First-principles data

- rhombohedral Se1 Te1 Zn2 [R3m]: PBEsol bulk modulus 57 GPa
- trigonal Al2 In1 P3 [P3m1]: PET-OMat-S (machine-learned potential) bulk modulus 74 GPa
- orthorhombic C1 Nb2 Si1 [Pmc2₁]: PET-OMAD-S (machine-learned potential) bulk modulus 164 GPa
- orthorhombic Al4 Mn1 Ni1 Ru2 [Cmmm]: SevenNet-l3i5 (machine-learned potential) bulk modulus 164 GPa
- NaCl-type SnP: PBEsol bulk modulus 84 GPa
- rhombohedral Mo1 Na2 O6 Sn1 [R3̄]: PET-OMat-S+D3(BJ) (machine-learned potential) bulk modulus 140 GPa
- Fe2Au3Ni3 [P-4m2]: EAM (force field) bulk modulus 137 GPa
- rhombohedral O6 Si1 Sn1 Zn2 [R3]: rigid-ion Morse (force field) bulk modulus 159 GPa
- hexagonal N3 Nb1 Ta1 V1 [P6̄m2], P6̄m2 atomic arrangement with 14% mixed pairs: PET-OMat-S (machine-learned potential) bulk modulus 320 GPa
- rhombohedral Al1 B4 P5 [R3m]: PET-MAD-S 1.6 (machine-learned potential) bulk modulus 141 GPa
- InGaAlSb3 [P3m1]: PBEsol bulk modulus 43 GPa
- monoclinic Cl8 Sc1 V1 [P2]: PBE+D3(BJ) bulk modulus 14 GPa